Simulation summary

Task: estimate the optB88-vdW//r2SCAN+rVV10 result for the reaction O-H* + MoOCl4 → O-MoOCl3* + HCl at a full inhibitor layer of acetic acid (bound by AcOH + OH* → C2H3O2* + H2O; 3.4 per nm²), less one molecule per cell, on a-SiO2 (4.1 OH/nm²) (1.45 nm² supercell) (remark: not checked against measurements; one patch of a glass that a learned potential made; the slab has a lower form).
Answer: transition-state energy (relative to the separated reactants) 0.06 eV, activation barrier (from the adsorbed state) 1.07 eV, shift of the transition-state energy by the inhibitor (inhibited less uninhibited surface, each at its best site) 0.48 eV, reaction energy (from the separated reactants to the adsorbed products) -0.71 eV and reaction energy (from the separated reactants to the separated products) -0.39 eV

Task: estimate the optB88-vdW//r2SCAN+rVV10 result for the reaction Hf(OtBu)4 → C16H35HfO4* + H* (by C-H scission; Hf(OtBu)4 = tetrakis(tert-butoxo)hafnium) at a full inhibitor layer of butylphosphonic acid (bound by BuPO3H2 → PC4H10O3* + ½ H2; 5.7 per nm²), less one molecule per cell, on clean Ru(0001) (1.57 nm² supercell) (remark: not checked against measurements; from a constrained structure, not a true saddle; the reference layer relaxed to a lower form).
Answer: transition-state energy (relative to the separated reactants) 2.97 eV, activation barrier (from the adsorbed state) 4.18 eV and shift of the transition-state energy by the inhibitor (inhibited less uninhibited surface, each at its best site) 4.69 eV

Q: What does r2SCAN+rVV10 give for the reaction HfCpCl3 → Hf(C5H5)Cl2* + Cl* (HfCpCl3 = trichloro(cyclopentadienyl)hafnium) at a full inhibitor layer of acetic acid (bound by AcOH → C2H3O2* + ½ H2; 7.4 per nm²), less one molecule per cell, on bare W(110) (1.48 nm² cell) (remark: not checked against measurements; its electronic state is in doubt; the inhibitors move aside, over an unknown barrier)?
A: The transition-state energy (relative to the separated reactants) is 1.89 eV and the activation barrier (from the adsorbed state) is 2.31 eV.

Task: estimate the ωB97M-V//r2SCAN+rVV10 result for the reaction N-H* + HfCp(NMe2)3 → N-Hf(C5H5)(NMe2)2* + HNMe2 (HfCp(NMe2)3 = (cyclopentadienyl)tris(dimethylamido)hafnium) at a full inhibitor layer of acetic acid (bound by AcOH + NH2* → C2H3O2* + NH3; 4.3 per nm²), less one molecule per cell, on a-Si3N4 with 4.3 NH2/nm² and 4.3 NH/nm² (1.16 nm² supercell) (remark: not checked against measurements; its edge-sharing tetrahedra may be unusually reactive; one patch of a glass that a learned potential made; the slab has a lower form).
Answer: transition-state energy (relative to the separated reactants) 0.31 eV, activation barrier (from the adsorbed state) 1.42 eV, shift of the transition-state energy by the inhibitor (inhibited less uninhibited surface, each at its best site) 0.86 eV, reaction energy (from the separated reactants to the adsorbed products) -0.59 eV and reaction energy (from the separated reactants to the separated products) -1.13 eV

Task: estimate the optB88-vdW//r2SCAN+rVV10 result for the reaction Mo(C6H6)2 → Mo(C6H6)* + C6H6 at a full inhibitor layer of aniline (bound by aniline + OH* → C6H6N* + H2O; 4.5 per nm²) on a-Al2O3 (7.2 OH/nm²) (1.11 nm² supercell) (remark: not checked against measurements; a structure isn't fully relaxed; a surface atom is drawn up, over an unknown barrier; from a constrained structure, not a true saddle; one patch of a glass that a learned potential made; the slab has a lower form).
Answer: transition-state energy (relative to the separated reactants) 8.86 eV, activation barrier (from the adsorbed state) 9.58 eV and shift of the transition-state energy by the inhibitor (inhibited less uninhibited surface, each at its best site) 8.24 eV